DFT results

| Formula | Case | Functional | Remark | ¹⁷O quadrupolar coupling constant C_Q [MHz] |
|---|---|---|---|---|
| low-density a-InGaZnO4 (ρ = 5.53 g/cm³) | O atom (bonded to 3 In and 1 Ga at 1.95 to 2.19 Å), defect-free, quenched sample 3 | HSE06 on r²SCAN geometries | such values missed their lab check; a learned potential made the glass | -2.41 |